Computed values

the Ni(0 0 1) surface (8.8 Å film) was studied in PBE, where its density of states within about 0.2 eV of the Fermi level equals 1.687 states/eV per atom, its spin polarisation near the Fermi level equals -79.49 % and its largest spin moment on one atom equals 0.786 μB.
Within LDA, the (11-20) surface of AgAl in R-3m (13.3 Å film) is found to have a density of states within about 0.2 eV of the Fermi level of 0.389 states/eV per atom.
Within PBEsol, the MnP-type CrP(1 0 0) surface (10.6 Å film) (remark: doubtful) is found to have a density of states within about 0.2 eV of the Fermi level of 0.949 states/eV per atom.
A sheet of HfTaSn2S8 in P2/m (1 layer) was studied in rev-vdW-DF2, where its density of states within about 0.2 eV of the Fermi level equals 0.143 states/eV per atom.
SbAs in R3m was studied in r²SCAN, where its density of states within about 0.2 eV of the Fermi level equals 0.073 states/eV per atom.
Within revPBE, Y2AlSi2 in Immm is found to have a density of states within about 0.2 eV of the Fermi level of 0.483 states/eV per atom.
the C14 Laves phase ZrRu2(10-10) surface (4.4 Å film) was studied in r²SCAN, where its density of states within about 0.2 eV of the Fermi level equals 1.288 states/eV per atom.
Within r²SCAN+rVV10, the rutile IrO2(1 0 0) surface (4.5 Å film) is found to have a density of states within about 0.2 eV of the Fermi level of 0.829 states/eV per atom.
the Tl3InGa2C3(10-10) surface in P-62m (16.0 Å film) was studied in PBEsol, where its density of states within about 0.2 eV of the Fermi level equals 0.213 states/eV per atom.
Within r²SCAN, Pt2Ga3 in P-3m1 is found to have a density of states within about 0.2 eV of the Fermi level of 0.227 states/eV per atom.
Within LDA, hexagonal NiSe in P6_3/mmc is found to have a density of states within about 0.2 eV of the Fermi level of 0.651 states/eV per atom and a mean Fermi velocity of 4.267 10⁵ m/s.
the CaMnBi2(1 0 0) surface in P4/nmm (6.8 Å film) was studied in PBE (remark: not the ground state), where its density of states within about 0.2 eV of the Fermi level equals 0.648 states/eV per atom, its spin polarisation near the Fermi level equals 12.33 % and its largest spin moment on one atom equals 3.055 μB.